vdW-DF-C09 predicts that the (001) facet of monoclinic ZrTiO$_{4}$ (zirconium titanate) [P2$_{1}$] (t$_{film}$ = 10.3 Å) has an electron affinity of 1.53 eV. HSE06@PBE predicts that the monoclinic InGa$_{2}$Al$_{3}$As$_{6}$ (010) surface [Cm] (t$_{film}$ = 18.3 Å) has an electron affinity of 3.99 eV.